First-principles data

Calculations on a complex of an O atom occupying a N lattice site and a C atom occupying a N lattice site in zinc-blende boron nitride (charge +1, spin 1/2, about C1 symmetry, nucleus: N with 4 B at 1.56 to 1.59 Å, 2.51 Å from the atom with the most spin) with HSE06 yield a ¹⁴N isotropic hyperfine coupling constant of 5.54 MHz, a ¹⁴N dipolar HFCC A_dip (A∥ = A_iso + 2A_dip) of 3.15 MHz, a ¹⁴N nuclear quadrupole coupling constant of 0.33 MHz, a quadrupole asymmetry parameter of 0.20, a spin-up minus spin-down electron count in the atom's Voronoi cell of 0.050 electrons and a spin-up minus spin-down s occupation in the atom's PAW sphere of 0.003 electrons.
Calculations on a complex of a N atom occupying an O lattice site and an Al atom occupying an Y lattice site in cubic yttrium oxide (space group Ia3̄) (charge +2, spin 1/2, on the Y site with 6 O at a mean 2.28 Å, about C1 symmetry, nucleus: N with 1 O at 1.39 Å, 1 Al at 1.92 Å and 1 Y at 2.39 Å, part of the defect and with the most spin) with r2SCAN on HSE06 geometries (remark: in a test radical the isotropic part was over 25% off the all-electron value) yield a ¹⁴N isotropic hyperfine coupling constant of 54.5 MHz and a ¹⁴N dipolar HFCC A_dip (A∥ = A_iso + 2A_dip) of 39.5 MHz.